Calculated properties

- BiSbTe3 (space group #160), atomically thin sheet, 2 layers: PBE+D3(BJ) cleaving energy 0.47 J/m2
- 1T-PtSe2 (space group #164), atomically thin sheet, 1 layer: LDA cleaving energy 0.43 J/m2
- TiS2 (space group P-3m1), sheet, 1 layer: LDA cleaving energy 0.40 J/m2
- YLuCl6 (space group #5), atomically thin sheet, 4 layers: PBE+D3(BJ) cleaving energy 0.17 J/m2